crystal  case  functional  remark  EB(Hf 4f7/2) (adsorbate-free surface E_vac = 0, calibrated to one experimental line) [eV]
bare monoclinic HfO2(001)  surface Hf atom (bonded to 5 O, and to P of the adsorbate; 0.9 Å below the adsorbate-free surface's top heavy atom) beside intact adsorbed PH3, coverage 0.95 per nm²  PBEsol ΔSCF on r2SCAN+rVV10 geometries  its lab check passed, but had no case like this; the surface is metastable, as it has a lower form; its calibration, in a metal, may not carry over; less sure for a transition metal in a compound  21.73